| Formula | Case | Theory | Remark | C 1s XPS binding energy referred to the vacuum level of the surface before adsorption and calibrated to a single measured peak [eV] |
|---|---|---|---|---|
| OH-terminated α-cristobalite SiO₂(101) bearing 4.9 single Si–OH groups per square nanometer | C atom (in C9H23HfN2O; bonded to 3 H and C; one of 4 alike) of the adsorbed product of the step O-Hf(NEtMe)3* + iPrOH → O-Hf(NEtMe)2(OiPr)* + HNEtMe (earlier: Hf(NEtMe)4 binds at O-H and loses NEtMe as HNEtMe), coverage = 0.61/nm2 | HSE06 ΔSCF on r²SCAN+rVV10 geometries | its lab check passed, but had no case like this; the product may have lower forms | 289.91 |